Formula, Space group, System, Functional, Result
AgCu7, P4/mmm, -, EAM (force field), lowest optical phonon at the zone centre (negative if imaginary) 54.63 cm⁻¹
AuGa2In, P4/mmm, -, HSE, lowest optical phonon at the zone centre (negative if imaginary) -28.01 cm⁻¹
BaO3Pd, P63mc, -, MACE-MPA-0 (machine-learned potential), lowest optical phonon at the zone centre (negative if imaginary) 72.17 cm⁻¹
CdZn3Se2Te2, Pm, -1.2% biaxial strain in the (010) plane, Stillinger-Weber (force field), lowest optical phonon at the zone centre (negative if imaginary) 70.30 cm⁻¹
CsBaCl3, P4/mbm, -, GGA-PBEsol, lowest optical phonon at the zone centre (negative if imaginary) -30.26 cm⁻¹; mean electronic relative permittivity 2.633; long-wavelength refractive index (mean over directions) 1.623; birefringence (extraordinary less ordinary index) 0.025
Zr2RhGe, P21/m, -, SevenNet-0 (machine-learned potential), lowest optical phonon at the zone centre (negative if imaginary) 55.70 cm⁻¹
Al2Cr, P6/mmm, -, MACE-MPA-0 (machine-learned potential), lowest optical phonon at the zone centre (negative if imaginary) -93.62 cm⁻¹
SnPbGe2Te6, P312, -0.5% biaxial strain in the (0001) plane, r²SCAN+rVV10, lowest optical phonon at the zone centre (negative if imaginary) 26.21 cm⁻¹